amorphous Zn44Ge30W20In6 oxide / r²SCAN+rVV10 (remark: a learned potential made the glass) / harmonic heat capacity (500 K) 0.492 J/(g K) / harmonic heat capacity (600 K) 0.510 J/(g K)
amorphous Hf2Si2N2O5, Cl interstitial / HSE06 (remark: this method missed its lab check in oxides; a learned potential made the glass) / standard deviation over sites of the vertical level above valence band (charge 0 to -1) 0.33 eV
amorphous germanium-antimony-selenium-sulfur (23 at.% Ge, 6 at.% Sb, 47 at.% Se and 24 at.% S) / r²SCAN+rVV10 (remark: a learned potential made the glass) / harmonic heat capacity (100 K) 0.226 J/(g K) / harmonic heat capacity (150 K) 0.279 J/(g K) / harmonic heat capacity (200 K) 0.308 J/(g K) / harmonic heat capacity (250 K) 0.325 J/(g K) / harmonic heat capacity (300 K) 0.335 J/(g K) / harmonic heat capacity (400 K) 0.347 J/(g K)
amorphous Ti-Ta-O (cation ratio Ti:Ta = 75:25) / r²SCAN+rVV10 (remark: a learned potential made the glass; this method failed its lab check; its conductivities tend to be low) / Allen-Feldman thermal conductivity at 300 K 0.986 W/(m K) / thermal diffusivity at 300 K 0.393 mm²/s
amorphous (Si0.74Ti0.21Ge0.05)O2 / r2SCAN (remark: a learned potential made the glass) / static dielectric constant 5.391
amorphous Hf-Al-Ta-O (cation ratio Hf:Al:Ta = 59:24:17) / r²SCAN+rVV10 (remark: a learned potential made the glass) / density 8.06 g/cm³
amorphous germanium-selenium-sulfur (25 at.% Ge, 46 at.% Se and 29 at.% S) / r²SCAN+rVV10 (remark: a learned potential made the glass; this method failed its lab check; its conductivities tend to be low) / Allen-Feldman thermal conductivity (600 K) 0.142 W/(m K)
amorphous silicon-antimony-tellurium-selenium (27 at.% Si, 28 at.% Sb, 10 at.% Te and 35 at.% Se) / r²SCAN+rVV10 (remark: a learned potential made the glass) / harmonic heat capacity (100 K) 0.194 J/(g K) / harmonic heat capacity (150 K) 0.233 J/(g K) / harmonic heat capacity (200 K) 0.256 J/(g K) / harmonic heat capacity (250 K) 0.270 J/(g K) / harmonic heat capacity (300 K) 0.279 J/(g K) / harmonic heat capacity (400 K) 0.289 J/(g K)
amorphous tin-germanium-silicon-tellurium (14 at.% Sn, 23 at.% Ge, 6 at.% Si and 57 at.% Te) / r²SCAN+rVV10 (remark: a learned potential made the glass) / harmonic heat capacity (100 K) 0.182 J/(g K) / harmonic heat capacity (150 K) 0.205 J/(g K) / harmonic heat capacity (200 K) 0.215 J/(g K) / harmonic heat capacity (250 K) 0.220 J/(g K) / harmonic heat capacity (300 K) 0.224 J/(g K) / harmonic heat capacity (400 K) 0.227 J/(g K)
amorphous Ta-Ti-O (cation ratio Ta:Ti = 58:42) / r2SCAN (remark: a learned potential made the glass) / static dielectric constant 23.831
amorphous Si90Ba10 oxide / r²SCAN+rVV10 (remark: a learned potential made the glass) / harmonic heat capacity (100 K) 0.243 J/(g K) / harmonic heat capacity (150 K) 0.367 J/(g K) / harmonic heat capacity (200 K) 0.472 J/(g K) / harmonic heat capacity (250 K) 0.559 J/(g K) / harmonic heat capacity (300 K) 0.633 J/(g K) / harmonic heat capacity (400 K) 0.746 J/(g K)
amorphous Ta-Hf-Zr-O (cation ratio Ta:Hf:Zr = 71:22:7) / r2SCAN (remark: a learned potential made the glass) / static dielectric constant 19.402
amorphous antimony-sulfur (32 at.% Sb and 68 at.% S) / r²SCAN+rVV10 (remark: a learned potential made the glass; this method failed its lab check; its conductivities tend to be low) / Allen-Feldman thermal conductivity (600 K) 0.204 W/(m K)
amorphous (Ti0.57Te0.43)O2 / r²SCAN with HSE06's shift (remark: a learned potential made the glass) / calculated Tauc gap 3.611 eV / refractive index at 633 nm 2.301
amorphous Nb30Ti27Ta26La17 oxide / r²SCAN with HSE06's shift (remark: a learned potential made the glass) / calculated Tauc gap 4.301 eV / refractive index at 633 nm 2.177
amorphous Al23.6Si10.9Hf7.6O29N29 / r²SCAN+rVV10 (remark: a learned potential made the glass; this method failed its lab check; its conductivities tend to be low) / Allen-Feldman thermal conductivity at 300 K 0.991 W/(m K) / thermal diffusivity at 300 K 0.432 mm²/s
amorphous Ge/Ga-doped SnO2 (16 cation % Ge and 5 cation % Ga) / r²SCAN+rVV10 (remark: a learned potential made the glass) / electronic dielectric constant 4.14 / static dielectric constant 14.3
amorphous germanium-arsenic-selenium (5 at.% Ge, 27 at.% As and 68 at.% Se) / r²SCAN with HSE06's shift (remark: a learned potential made the glass) / refractive index at 1550 nm 2.729
amorphous IWO (In:W = 84:16) / r²SCAN with HSE06's shift (remark: a learned potential made the glass) / calculated Tauc gap 3.026 eV / refractive index at 633 nm 2.116
amorphous Si29.4B10.3O31.9N28.3 / r²SCAN with HSE06's shift (remark: a learned potential made the glass) / calculated Tauc gap 5.505 eV / refractive index at 633 nm 1.698
amorphous Mg/Hf-doped Al2O3 (9 cation % Mg and 6 cation % Hf) / r2SCAN (remark: a learned potential made the glass) / static dielectric constant 9.939
amorphous Nb58Ti42 oxide / r²SCAN with HSE06's shift (remark: a learned potential made the glass) / calculated Tauc gap 4.045 eV / refractive index at 633 nm 2.289
amorphous Hf-La-Mg-O (cation ratio Hf:La:Mg = 49:33:18) / r²SCAN with HSE06's shift (remark: a learned potential made the glass) / calculated Tauc gap 5.495 eV / refractive index at 633 nm 2.026
amorphous Al-Hf-O (cation ratio Al:Hf = 52:48) / r²SCAN+rVV10 (remark: a learned potential made the glass) / electronic dielectric constant 3.66 / static dielectric constant 14.1
amorphous HfAl2O5, Cd on Hf's site, mean over sites, Fermi level at the valence band's top, against hcp Cd and hcp Hf / r2SCAN (remark: the same calculation in HSE06 failed its lab check; a learned potential made the glass) / formation energy (charge 0) 9.41 eV / formation energy (charge -1) 10.67 eV / formation energy (charge -2) 11.35 eV
amorphous Ti-Ta-O (cation ratio Ti:Ta = 58:42) / r²SCAN+rVV10 (remark: a learned potential made the glass; this method failed its lab check; its conductivities tend to be low) / Allen-Feldman thermal conductivity at 300 K 0.873 W/(m K) / thermal diffusivity at 300 K 0.355 mm²/s
amorphous Ta2O5, Na dopant on a Ta site / HSE06 (remark: this method failed its lab check; a learned potential made the glass) / standard deviation over sites of the transition level above valence band (-2/-3) 0.31 eV / standard deviation over sites of the transition level above valence band (-3/-4) 0.26 eV / standard deviation over sites of the transition level above valence band (-2/-4) 0.23 eV
amorphous B18.6Si18.6O57.7N5 / r²SCAN+rVV10 (remark: a learned potential made the glass) / electronic dielectric constant 2.26 / static dielectric constant 3.94
amorphous C:H (26 at.% H, 2.630 g/cc) / r²SCAN+rVV10 (remark: a learned potential made the glass; the glass is under strong stress) / Cahill-Pohl minimum thermal conductivity at 300 K 2.0 W/(m K) / Cahill-Pohl minimum thermal conductivity at high temperature 5.4 W/(m K) / longitudinal speed of sound 14.1 km/s / transverse speed of sound 8.42 km/s
amorphous ZTO (Zn:Sn = 75:25) / r²SCAN+rVV10 (remark: a learned potential made the glass; this method failed its lab check; its conductivities tend to be low) / Allen-Feldman thermal conductivity (600 K) 0.869 W/(m K)
amorphous Al26.1Si10.9Sc6.5O28.3N28.3 / r²SCAN+rVV10 (remark: a learned potential made the glass) / harmonic heat capacity (100 K) 0.206 J/(g K) / harmonic heat capacity (150 K) 0.368 J/(g K) / harmonic heat capacity (200 K) 0.514 J/(g K) / harmonic heat capacity (250 K) 0.634 J/(g K) / harmonic heat capacity (300 K) 0.731 J/(g K) / harmonic heat capacity (400 K) 0.868 J/(g K)
amorphous Al39.9Zr3.9O33.1N23 / r²SCAN+rVV10 (remark: a learned potential made the glass; this method failed its lab check; its conductivities tend to be low) / Allen-Feldman thermal conductivity (100 K) 0.527 W/(m K) / Allen-Feldman thermal conductivity (150 K) 0.848 W/(m K) / Allen-Feldman thermal conductivity (200 K) 1.09 W/(m K) / Allen-Feldman thermal conductivity (250 K) 1.27 W/(m K) / Allen-Feldman thermal conductivity (400 K) 1.58 W/(m K) / Allen-Feldman thermal conductivity (500 K) 1.67 W/(m K)